Computed values

r2SCAN+rVV10 predicts that the (11-20) surface of Y2SSeH2 (space group P-3m1) (7.5 Å film) has an electron affinity of 3.01 eV.

BEEF-vdW predicts that orthorhombic CdZn4SeTe4(100) surface (space group Imm2) (8.6 Å thick layer) has an electron affinity of 3.92 eV.

optB86b-vdW predicts that a 2D slab of tetragonal YbOBr (space group P4/nmm) (layer number N = 1) (remark: 4f levels left out) has an electron affinity of 2.83 eV.

DFT-PBEsol predicts that the (101) surface of tetragonal TlS (space group I4/mcm) (10.2 Å film) has an electron affinity of 3.82 eV.

SOGGA gives tetragonal Na2TlPS4(100) surface (space group I-42m) (10.6 Å thick layer) an electron affinity of 3.02 eV.

DFT (LDA) predicts that the (10-10) surface of Al3As2Sb (space group P63mc) (7.1 Å film) has an electron affinity of 3.96 eV.

DFT-r2SCAN predicts that tetragonal CdZn4S3Se2(100) surface (space group I-4m2) (3.9 Å thick layer) has an electron affinity of 3.22 eV.

EV93 predicts that monoclinic MgZn3O4(010) surface (space group P21/m) (7.5 Å thick layer) has an electron affinity of 3.79 eV.